According to rev-vdW-DF2, the reaction IrF2* → IrF* + F* on Ir(100) (remark: this method puts whole depositions too far uphill) has a reaction energy E<sub>rxn</sub>, non-interacting separate adsorbates of -0.67 eV. According to rev-vdW-DF2, decomposition of SiF<sub>4</sub>* to SiF<sub>3</sub>* + F* on Ru/Si-terminated RuSi(110) in the CsCl structure type, preloaded with 14.4 Si/nm² (simulation cell of 0.97 nm² in the surface plane) (remark: not checked against measurements; the surface itself rearranges) has a reaction energy E<sub>rxn</sub>, non-interacting separate adsorbates of -0.22 eV. At the RPBE//rev-vdW-DF2 level, H<sub>2</sub>* → 2 H* on silicon-terminated NiSi<sub>2</sub>(111) precovered with 13.0 nickel atoms per square nanometre (simulation cell of 1.15 nm² in the surface plane) (remark: not checked against measurements) shows a reaction energy E<sub>rxn</sub>, non-interacting separate adsorbates of 0.35 eV. At the optB88-vdW//rev-vdW-DF2 level, the reaction Hf(N(CH3)2)CpN* → HfCpN* + N(CH3)2* on Hf/N-terminated HfN(100) (remark: this method puts whole depositions too far uphill) shows a reaction energy E<sub>rxn</sub>, non-interacting separate adsorbates of 0.89 eV. According to rev-vdW-DF2, Al(N(CH3)2)2(EtCp)(a) → Al(N(CH3)2)(EtCp)(a) + N(CH3)2(a) on aluminum-terminated Ni2Al3(10-11) (remark: this method puts whole depositions too far uphill; an adsorbate's ring lies on the surface, and has nearly left its metal) has a reaction energy E<sub>rxn</sub>, non-interacting separate adsorbates of -0.22 eV. At the ωB97M-V//r2SCAN+rVV10 level, the ligand transfer F* + B(OCH3)3 → OCH3* + BF(OCH3)2, which hands OCH3 to a top Hf atom (originally bonded to 5 F and 3 O) on F-terminated m-HfO<sub>2</sub>(-111) (18.3 F nm⁻²) (lateral cell area of 1.31 nm²) (remark: not checked against measurements; other bonds change too; the starting site has a lower form; the surface is metastable, as it has a lower form) shows an energy change from the separated reactants to the products as adsorbed, desorption not included of -0.63 eV. According to PBE0-D3(BJ) on r2SCAN+rVV10 geometries, the reaction Si-O + HBr → Si-Br + H-O of one molecule with one Si-O bond in glassy Si<sub>4</sub>O<sub>5</sub>N<sub>2</sub> (site selected as typical, Si–O distance 1.66 Å, first shell of 3 O and 1 N for the attacked Si and 2 Si for the leaving O, Si–O–Si = 93°) (remark: the same calculation in r2SCAN+rVV10 missed its lab check on reaction energies; a learned potential made the glass; the attacked bond doesn't fully break) has a Δ<sub>r</sub>E relative to the infinitely separated molecule and glass, negative if exoergic of 1.17 eV. According to optB88-vdW//rev-vdW-DF2, chlorine-assisted abstraction CH<sub>3</sub>OH* + Cl* → CH<sub>3</sub>O* + HCl* on Ru(0001) precovered with 5.9 Cl per nm² (simulation cell of 1.02 nm² in the surface plane) (remark: not checked against measurements) has a reaction energy E<sub>rxn</sub>, non-interacting separate adsorbates of 1.03 eV. According to r2SCAN+rVV10//rev-vdW-DF2, the reaction HfCpCl* → Hf(Cp)* + Cl* on Si-terminated HfSi(210) (axes b < c < a) (remark: this method puts whole depositions too far uphill) has a reaction energy E<sub>rxn</sub>, non-interacting separate adsorbates of 1.08 eV. At the r2SCAN+rVV10//rev-vdW-DF2 level, the reaction Ni(PF3)* → Ni* + PF3* on Ni-terminated δ-Ni2Si(100) (axes b < a < c) precovered with 8.6 SiCl per nm² (simulation cell of 1.05 nm² in the surface plane) (remark: this method puts whole depositions too far uphill; the layer rearranges into a higher form than its reference, and a lower one may exist; the layer rearranges into a lower form than its reference; the layer has a lower arrangement that the search missed) shows a reaction energy E<sub>rxn</sub>, non-interacting separate adsorbates of -0.36 eV. At the optB88-vdW//rev-vdW-DF2 level, the reaction CHCHCHCHCCHCH* → CHCHCHCHC* + C2H2* on Al/Cu-terminated η2-CuAl(001) (axes b < c < a) (remark: not checked against measurements) shows a reaction energy E<sub>rxn</sub>, non-interacting separate adsorbates of 0.35 eV. According to rev-vdW-DF2, the reaction CH2NCH* → CHNCH* + H* on Pt(111) (remark: not checked against measurements) has a reaction energy E<sub>rxn</sub>, non-interacting separate adsorbates of 0.13 eV. According to RPBE//rev-vdW-DF2, the reaction Al(iPr-amd)(C2H5)2* → Al(iPr-amd)(C2H5)* + C2H5* on Al-terminated NiAl(100) (iPr-amd: N,N'-diisopropylacetamidinate) (remark: this method puts whole depositions too far uphill; a bond is so stretched that an adsorbate may be little more than its pieces) has a reaction energy E<sub>rxn</sub>, non-interacting separate adsorbates of -1.28 eV. According to r2SCAN+rVV10//rev-vdW-DF2, the reaction Ni(CH2CHCH2)(CH2CHCH)* → Ni(CH2CHCH2)* + CH2CHCH* on Ni/Si-terminated NiSi(010) (axes b < a < c) (remark: this method puts whole depositions too far uphill) has a reaction energy E<sub>rxn</sub>, non-interacting separate adsorbates of -1.19 eV. According to RPBE//rev-vdW-DF2, HCOOH* → COOH* + H* on Rh(211) precovered with 9.4 CO/nm² (simulation cell of 1.07 nm² in the surface plane) (remark: not checked against measurements; the layer rearranges into a higher form than its reference, and a lower one may exist) has a reaction energy E<sub>rxn</sub>, non-interacting separate adsorbates of 0.61 eV. At the r2SCAN+rVV10 level, the reaction Si-O + HBr → Si-Br + H-O of one molecule with one Si-O bond in hydrogen-free silicon oxycarbide glass with 9 atomic percent carbon (simulated as Si<sub>42</sub>C<sub>10</sub>O<sub>64</sub>) (scissile bond of 1.65 Å chosen to give a low-energy transition structure, attacked Si center bearing 3 O and 1 C, departing O 2-fold coordinated by Si with a bond angle of 92°) (remark: this method missed its lab check on reaction energies; the glass is a bond-switching model) shows a Δ<sub>r</sub>E relative to the infinitely separated molecule and glass, negative if exoergic of -0.29 eV. At the RPBE//rev-vdW-DF2 level, the reaction N2H4* → 2 NH2* on Mo(110) precovered with 1.1 PhMe per nm² (simulation cell of 1.75 nm² in the surface plane) (remark: not checked against measurements) shows a reaction energy E<sub>rxn</sub>, non-interacting separate adsorbates of -2.62 eV. At the r2SCAN+rVV10//rev-vdW-DF2 level, the reaction Cu(hfac)(cod)* → Cu(CF3C(O)CC(CF3)O)(cod)* + H* on Al/Cu-terminated θ-CuAl2(101) (cod: 1,5-cyclooctadiene, hfac: hexafluoroacetylacetonate) (remark: this method puts whole depositions too far uphill) shows a reaction energy E<sub>rxn</sub>, non-interacting separate adsorbates of 0.84 eV. At the rev-vdW-DF2 level, the reaction Zr(cyclo[C(CH2)CHCHCHCH])* → Zr* + cyclo[C(CH2)CHCHCHCH]* on Al-terminated D023-ZrAl3(110) (remark: this method puts whole depositions too far uphill) shows a reaction energy E<sub>rxn</sub>, non-interacting separate adsorbates of 1.98 eV. At the rev-vdW-DF2//r2SCAN+rVV10 level, the reaction O-WCl4* + H2O → O-WCl3(OH)* + HCl (co-reactant's ligand exchange; following O-H* + WCl5 → O-WCl4* + HCl; the grafted W is bonded to one O and one OH of the surface) on amorphous InGaZnO<sub>4</sub> surface bearing 6.9 OH groups per nm² (1.16 nm² slab cell) (remark: not checked against measurements; charge probably enters the slab's conduction band, so it's sensitive to the k-mesh and method; one patch of a glass that a learned potential made; other bonds change too; the reference surface relaxed to a lower form; the starting fragment isn't quite the equation's) shows a net reaction energy including product desorption, from separated reactants to separated products of -0.21 eV. According to RPBE//rev-vdW-DF2, the reaction HI* → H* + I* on Si-terminated CoSi2(111) (remark: not checked against measurements) has a reaction energy E<sub>rxn</sub>, non-interacting separate adsorbates of -1.26 eV. At the rev-vdW-DF2//r2SCAN+rVV10 level, the etch step (*Si)GeCl3 + *Si-Cl → *Si-*Si + GeCl4(g), where the two that stay were already bonded before the step (GeCl4 leaving, with a neighbour's Cl; once the site has reacted with 2 Cl2) on (100)-(2×1) Si<sub>0.5</sub>Ge<sub>0.5</sub> with one Cl on each dimer atom (initial first coordination shell of one Ge: Cl at 2.17, 2.17, 2.17 Å and Si at 2.52 Å, in-plane cell area 1.22 nm²) (remark: not checked against measurements; includes the strain of a crowded layer; one random arrangement of the alloy; the atom is taken from another neighbour than the equation's) shows a ΔE<sub>r</sub> to the separated products at the best site found of 0.03 eV. At the HSE06-D3(BJ)//r2SCAN+rVV10 with a CCSD(T) cluster correction level, the etch step (*O)(*Si)(*SiF)SiF + F(g) → (*O)(*SiF)SiF2 + *Si• (F• breaking the Si-Si back bond; O inserted in one of its back bonds) on Si(100)-(2×1):F with one F on each dimer atom (lateral cell area of 1.18 nm²) (remark: not checked against measurements; its electronic state is in doubt) shows a reaction energy with the separated reactants as the zero of energy of -4.34 eV. According to optB88-vdW//rev-vdW-DF2, the reaction SiH3CH3* → CH3* + SiH3* on Si-terminated IrSi(011) (axes b < a < c) precovered with 4.4 PF3 per nm² (simulation cell of 1.57 nm² in the surface plane) (remark: not checked against measurements; an adsorbed state may be short-lived) has a reaction energy E<sub>rxn</sub>, non-interacting separate adsorbates of -0.31 eV. At the r2SCAN+rVV10//rev-vdW-DF2 level, the reaction Mo(N(CH3)2)* → Mo(CH3NCH2)* + H* on Mo/Si-terminated tetragonal MoSi2(110) (remark: this method puts whole depositions too far uphill) shows a reaction energy E<sub>rxn</sub>, non-interacting separate adsorbates of 0.34 eV. According to r2SCAN+rVV10, the reaction WF6 → WF5* + F* (dissociative adsorption) on Au(111) surface, no adsorbates or surface termination groups (1.16 nm² slab cell) (remark: not checked against measurements; a structure isn't fully relaxed) has a reaction energy with the separated reactants as the zero of energy, to the product of 1.53 eV. According to optB88-vdW//rev-vdW-DF2, the reaction Ti(C6H6)2* → Ti(C6H6)* + C6H6* on Si/Ti-terminated Ti5Si3(0001) (remark: this method puts whole depositions too far uphill; the program warned about an electronic state) has a reaction energy E<sub>rxn</sub>, non-interacting separate adsorbates of -1.43 eV. At the HSE06-D3(BJ)//r2SCAN+rVV10 level, the etch step (*Ge)2(*GeF)GeF + H(g) → (*Ge)2GeHF + *GeF• (H• breaking the Ge-Ge dimer bond) on Ge(100)-(2×1), with one F on each dimer atom (1.28 nm² cell) (remark: not checked against measurements) shows a product energy minus the sum of the isolated reactant energies of -1.81 eV. According to rev-vdW-DF2 on r2SCAN+rVV10 geometries, the reaction Si-Si + H2S → Si-SH + H-Si of one molecule with one Si-Si bond in hydrogenated a-Si containing 10 atomic percent hydrogen (represented by H<sub>12</sub>Si<sub>108</sub>) (3 typical bonds, averaged) (remark: the same calculation in r2SCAN+rVV10 missed its lab check on reaction energies; a learned potential made the glass; some cells of the glass have a lower form; many such bonds gave no path; at some sites the attacked bond doesn't fully break) has a Δ<sub>r</sub>E relative to the infinitely separated molecule and glass, negative if exoergic of 0.76 eV. According to HSE06-D3(BJ)//r2SCAN+rVV10, the reaction H* + H* → H2(g) (recombinative desorption) at two bonded surface atoms (Sc-H and N-H) on GaN (10-10) surface, otherwise clean (1.32 nm² slab cell) (remark: not checked against measurements) has an overall reaction energy, products separated of 1.04 eV, a reaction energy to the adsorbed products, before desorption of 0.75 eV and a desorption energy of the gas-phase product of 0.29 eV. At the r2SCAN+rVV10 level, the reaction O-Hf(NEt2)3* + H → O-Hf(NEt2)2* + HNEt2 (ligand's removal by a hydrogen atom; following O-H* + Hf(NEt2)4 → O-Hf(NEt2)3* + HNEt2; the grafted Hf is bonded to one O and one OH of the surface) on alpha-cristobalite SiO<sub>2</sub> (101) surface, single silanol coverage 4.9 /nm² (1.63 nm² slab cell) (remark: not checked against measurements) shows a net reaction energy including product desorption, from separated reactants to separated products of 0.04 eV, an E<sub>rxn</sub> with the gaseous product still adsorbed, relative to the separated reactants of -0.62 eV and a desorption energy of the gas-phase product of 0.66 eV. According to r2SCAN on r2SCAN+rVV10 geometries, the reaction La-O + HBr → La-Br + H-O of one molecule with one La-O bond in glassy LaAlO<sub>3</sub> (at a 2.32 Å bond chosen for low product energy, attacked La: 6 O, leaving O: 4 La at 108°, 112° and 126° to the bond) (remark: the same calculation in r2SCAN+rVV10 missed its lab check on reaction energies; a learned potential made the glass; other bonds change too; the search is unsure in glasses with a metal; the molecule falls apart with no barrier; the attacked bond doesn't fully break) has a Δ<sub>r</sub>E relative to the infinitely separated molecule and glass, negative if exoergic of -0.87 eV.